Calculated properties

[ωB97X-D3(BJ)] gas-phase protonolysis of the hfac ligand of Rh(hfac)(CO)2 by N2H4, forming Rh(NH2NH)(CO)2 and Hhfac, Hhfac: hexafluoroacetylacetone (enol), hfac: hexafluoroacetylacetonate: r(Rh–O) of the reacting bond in the first reactant = 2.05 angstrom, Mayer bond order of the reacting Rh-O bond in the first reactant = 0.74, Hirshfeld charge of Rh in the first reactant = 0.25 e, internuclear distance of the reacting H–N bond in the second reactant = 1.02 angstrom, H–N Mayer bond order in the second reactant (reacting bond) = 0.99
[ωB97X-D3(BJ)] transition state of the gas-phase protolysis Rh(hfac)(CO)2 + N2H4 → Rh(NH2NH)(CO)2 + Hhfac, singlet path, step 1 of 2; Hhfac: hexafluoroacetylacetone (enol), hfac: hexafluoroacetylacetonate: Rh–O distance (bond broken in the reaction) = 2.39 angstrom, Mayer bond order of the reaction's scissile Rh–O bond = 0.16, H–N distance (bond broken in the reaction) = 1.05 angstrom, Mayer bond order of the reaction's scissile H–N bond = 0.87, separation of the rhodium and nitrogen atoms between which the reaction forms a bond = 2.04 angstrom, Mayer bond order of the new Rh–N bond made by the reaction = 0.76